A neutral missing copper atom in tetragonal ZrCuSi2 in #129 (Cu-rich conditions) was studied in r2SCAN, where its E_form equals 1.45 eV.
Magnesium substituting for copper in rhombohedral Sr2CuO2Br in #166 (in the growth limit that most favours this defect) was studied in r2SCAN with HSE06 band edges, where its formation energy (charge +1, Fermi level at VBM) equals 0.58 eV and its formation energy (charge -1, Fermi level at VBM) equals 7.07 eV.
The (111) surface of Ba2ZnMoO6 in Fm-3m (ending in half a plane of Zn over BaO3, from the bulk band edges) was studied in HSE06, where its EA equals 1.87 eV.
Within r2SCAN, the (110) surface of MgSO4 in Cmcm (ending in half a plane of Mg over O) is found to have a surface formation energy of 0.95 J m⁻².